Computed values

Formula & Space group & Case & Method & Remark & Debye temperature from elastic constants [K] & experiment \\
\hline
TaPd2Au & I4/mmm & on the lattice of TaPd2Cu & HSE06 & - & 347.5 & - \\
Nb8Pt & Fmmm & - & PBEsol & - & 346.1 & - \\
Cs2CdPb & Cmcm & - & optB88-vdW & - & 96.16 & - \\
Ga6AlN3As4 & Imm2 & - & PET-MAD-S 1.6 (machine-learned potential) & - & 414.4 & - \\
ordered Sn2.5Ge0.5C2 & Cm & - & MACE-MPA-0 (machine-learned potential) & - & 288.4 & - \\
NbSi2 & Cmcm & - & r2SCAN & - & 545.8 & NbSi2 (P6222): Debye temperature = 608 K (calorimetric, low-temperature specific heat) \\
BaLuTe2Br & P4/mmm & - & r2SCAN & - & 192.2 & - \\
TiCuB & R-3m & - & PET-OMat-S (machine-learned potential) & - & 527.5 & - \\
Al6NAs5 & R3 & - & HSE06 & - & 438.4 & - \\
Zr2TaC2 & C2/c & - & HSE06 & - & 538.1 & - \\
TiMoIr2Co4 & Amm2 & - & r2SCAN & - & 490.3 & - \\
ordered Ba2AuAs0.5P0.5 & P2/m & - & PBEsol & - & 154.2 & - \\
ordered CoSi0.5Ge0.5 & P21 & on the lattice of Ru2SiGe & r2SCAN & - & 347.7 & - \\
Hf2FeCu & P4/mmm & - & PBEsol & - & 275.2 & - \\
LiH2OCl & Pmma & - & PBEsol & - & 439.3 & - \\
MoMnFeZn & F-43m & - & r2SCAN & doubtful & 364.4 & - \\